{"compound": "LaPtCu", "space_group": "#187", "method": "r2SCAN", "reflectance at 450 nm [%]": 51, "reflectance at 550 nm [%]": 52, "reflectance at 633 nm [%]": 46, "reflectance at 650 nm [%]": 45}
{"compound": "tetragonal InTe", "space_group": "I4/mcm", "method": "r²SCAN+rVV10", "reflectance at 450 nm [%]": 52, "reflectance at 550 nm [%]": 46, "reflectance at 633 nm [%]": 42, "reflectance at 650 nm [%]": 41}
{"compound": "Zr₂NbAu", "space_group": "#123", "method": "r2SCAN", "reflectance at 450 nm [%]": 52, "reflectance at 550 nm [%]": 56, "reflectance at 633 nm [%]": 59, "reflectance at 650 nm [%]": 60}
{"compound": "EuCu₂Si₂", "space_group": "#139", "method": "r2SCAN", "reflectance at 450 nm [%]": 38, "reflectance at 550 nm [%]": 43, "reflectance at 633 nm [%]": 46, "reflectance at 650 nm [%]": 45}
{"compound": "PuBrCl", "space_group": "#156", "method": "r²SCAN+rVV10", "reflectance at 450 nm [%]": 11, "reflectance at 550 nm [%]": 13, "reflectance at 633 nm [%]": 17, "reflectance at 650 nm [%]": 20}
{"compound": "MnP-type ZrTe", "space_group": "Pnma", "method": "r2SCAN", "reflectance at 450 nm [%]": 39, "reflectance at 550 nm [%]": 43, "reflectance at 633 nm [%]": 44, "reflectance at 650 nm [%]": 44}
{"compound": "Zn₂Ga", "space_group": "#227", "method": "r2SCAN", "reflectance at 450 nm [%]": 89, "reflectance at 550 nm [%]": 90, "reflectance at 633 nm [%]": 90, "reflectance at 650 nm [%]": 90}
{"compound": "NbNiZn₂", "space_group": "#123", "method": "r2SCAN", "reflectance at 450 nm [%]": 56, "reflectance at 550 nm [%]": 44, "reflectance at 633 nm [%]": 43, "reflectance at 650 nm [%]": 43}
{"compound": "Nb₄ZnC₂S", "space_group": "#187", "method": "r2SCAN", "reflectance at 450 nm [%]": 51, "reflectance at 550 nm [%]": 48, "reflectance at 633 nm [%]": 55, "reflectance at 650 nm [%]": 58}
{"compound": "BiInS₂", "space_group": "#3", "method": "r²SCAN+rVV10", "reflectance at 450 nm [%]": 31, "reflectance at 550 nm [%]": 34, "reflectance at 633 nm [%]": 38, "reflectance at 650 nm [%]": 38}
{"compound": "VRu₃", "space_group": "#25", "method": "r2SCAN", "reflectance at 450 nm [%]": 71, "reflectance at 550 nm [%]": 69, "reflectance at 633 nm [%]": 67, "reflectance at 650 nm [%]": 67}
{"compound": "LaRuGeN", "space_group": "#129", "method": "r2SCAN", "reflectance at 450 nm [%]": 34, "reflectance at 550 nm [%]": 37, "reflectance at 633 nm [%]": 35, "reflectance at 650 nm [%]": 34}